First-principles data

Within LDA, a (001)-oriented surface of orthorhombic MgAg2 (Immm) (13.3 Å film) is found to have a work function of 4.56 eV.
A 2D slab of monoclinic As4P3I3 (Cm) (2 layers) was studied in PBE+D3(BJ), where its cleavage energy equals 0.39 J/m2.
A sheet of HfTaSSe3 (Cm) (2 layers) was studied in PBE+D3(BJ), where its density of states within about 0.2 eV of the Fermi level equals 0.344 states/eV per atom.
I_Se (site 6 of 7) in triclinic Ta2W2Se7Te (P1) (1 in 14) was studied in LDA, where its density of states within about 0.4 eV of the Fermi level equals 0.383 states/eV per atom.